Calculated properties

formula & space group & system & theory & remark & result & observed \\
\hline
TiTa2Mo5 & I4/mmm, tetragonal & - & EAM (force field) & - & bulk modulus K 223 GPa & - \\
Mn2CoPt2Pd3 & Amm2, orthorhombic & at a pressure of 10 GPa & PBEsol & - & maximum distance from Pd to its first-shell neighbors 2.728 Å; (V − V0)/V0 -4.654 % & - \\
CaLaZn & I4mm, tetragonal & - & SevenNet-l3i5 (machine-learned potential) & - & single-crystal elastic constant C44 11.64 GPa; Poisson's ratio (Voigt–Reuss–Hill average) 0.304; longitudinal sound speed in the polycrystalline material 2.854 km/s; isotropic aggregate VS 1.516 km/s; Debye temperature from elastic constants 160.7 K & - \\
HfPdCo & I4mm, tetragonal & - & r²SCAN & - & calculated band-gap energy 0.0 eV & - \\
TaAs & I41md, tetragonal & +2% strain along the [100] axis, no transverse cell relaxation & r²SCAN & - & ⟨dNN⟩ 2.626 Å; shortest As nearest-neighbour distance 2.620 Å; maximum distance from As to its first-shell neighbors 2.640 Å & - \\
C13H12Cl2N2OZn & P-1, triclinic & - & HSE06+D3 & doubtful & conduction-band effective mass 5.75 m_e & - \\
Mg2STe & Pmc21 & - & AM05 & - & volume 28 A^3/atom & - \\
CrB-type ZrSi & - & +2.25% strain along the [100] axis, no transverse cell relaxation & HSE06 & - & calculated band-gap energy 0.0 eV & unstrained ZrSi (phase not stated): band gap = 0 eV (metallic, no gap) \\